DFT results

compound; system; theory; remark; ionization energy [eV]
PtSSe; isolated sheet, two layers, turned 180°, Se over Se; GGA-PBE; doubtful; 5.92
Bi2SeTe2; isolated sheet, two layers, parallel, Te over Bi; HSE06 hybrid DFT; -; 5.39
BiSbTe3; isolated sheet, two layers, parallel, Te over Te; DFT-LDA; -; 5.17
MoTe2; sheet; MS2; -; 5.01
WSTe; isolated sheet, two layers, turned 180°, S over a hollow; PBE+D3(BJ); doubtful; 3.21
SnSb2Te4; isolated sheet, two layers, turned 180°, Te over Te; r2SCAN meta-GGA; -; 4.90
GaSe; isolated sheet, two layers, turned 180°, Se over Se; DFT-LDA; -; 5.80
SnS2; isolated sheet; HSEsol; -; 7.38
ZrS2; isolated sheet; DFT-LDA; -; 6.49
BiSbSeTe2; isolated sheet; PBEsol+D3; doubtful; 4.99
InSbSe2Te; sheet, two layers, parallel, Te over a deeper Se; PBE+D3(BJ); doubtful; 5.61
ZrNBr; isolated sheet, two layers, turned 180°, Br over N; HSE06 hybrid DFT; -; 6.84
MoSSe; isolated sheet, two layers, parallel, Se over S; HSE06 hybrid DFT; doubtful; 6.39
GeSb2S4; isolated sheet; rev-vdW-DF2; doubtful; 5.26
InSe; isolated sheet, two layers, parallel, Se over a hollow; HSEsol; -; 6.12
InS; isolated sheet, two layers, turned 180°, S over a hollow; rVV10; -; 6.18